Calculations on C12H6MnN2O4 in C2/c, monoclinic with r2SCAN+rVV10 and HSE06 yield a high-frequency dielectric constant of 2.78, an ionic dielectric constant ε_ion of 0.99, a refractive index n of 1.67, an optical birefringence of 0.351, a reflectance R (hν < E_g) of 0.063 and an electronic polarizability volume of 25.8 Å³ per formula unit.
Calculations on PdBiSbO6 in P-31c, trigonal (600 K) with r2SCAN yield a phonon thermal conductivity (κ_ph) of 3.6 W/m-K, an isotopically pure lattice thermal conductivity of 3.6 W/m-K, a lattice thermal conductivity of a polycrystal with 100 nm grains of 3.0 W/m-K, a thermal diffusivity due to phonons of 1.2 mm²/s, a heat capacity at constant volume (C_v) of 2.91 MJ/(m³ K) and a heat-capacity-weighted phonon–phonon linewidth in per cent of frequency of 2.3.
With HSE06 with spin–orbit coupling, we obtain for mobile electrons in chalcopyrite GaAgTe2 a (S²σ/τ)_max at T = 600 K subject to abs(S) ≥ 100 μV/K of 3.2 ×10¹⁰ W/(m K² s).
Calculations on mobile electrons in PdNi3Zr2HfAs4 in Pm, monoclinic with r2SCAN with spin–orbit coupling (remark: The undoped crystal's own electrons and holes change the coefficient by 10 μV/K or more up to 10²¹ per cm³ at 300 K, up to 10²¹ at 600 K and up to 10²¹ at 900 K, and the second set's often at heavier doping and lower temperature too. Those values hang on the overlap, and on giving electrons and holes the same relaxation time. r2SCAN can close a real gap. HSE06 gives these bands no gap) yield a 300 K Seebeck coefficient when doped to 1e+18 carriers per cubic centimeter of -1 μV K⁻¹, a 300 K Seebeck coefficient when doped to 1e+19 carriers per cubic centimeter of -1 μV K⁻¹, a 300 K Seebeck coefficient when doped to 1e+20 carriers per cubic centimeter of -4 μV K⁻¹ and a 300 K Seebeck coefficient when doped to 1e+21 carriers per cubic centimeter of -30 μV K⁻¹.